Calculated properties

AlIrZrBe (No. 216); mTASK; electron effective mass: 1.06 mₑ
Sn2CaTe3 (No. 164), (0001) biaxial strain, ε = -2%; r²SCAN; atomic volume: 32 Å³/atom
NiPd3Mo (No. 15); PET-OMat-S (machine-learned potential); lowest ω_opt(Γ) (< 0 if imaginary): 51.51 cm-1
ErRhIn5 (P4/mmm); MACE-MPA-0 (machine-learned potential); atomic volume: 23 Å³/atom
Cr4Al (I4/m); PET-OMat-S (machine-learned potential); ΔHf: -0.1 eV atom⁻¹
ZrTi5VN7 (No. 160); r²SCAN; electronic density of states near the Fermi level (within about 0.4 eV): 0.459 states/eV per atom
Al2Fe7 (No. 164); r²SCAN; ΔHf: -0.2 eV atom⁻¹
C8H28F6N2O4V2 (P-1), at 0.5 GPa; LDA; largest single-site spin moment (m_max): 0.960 μB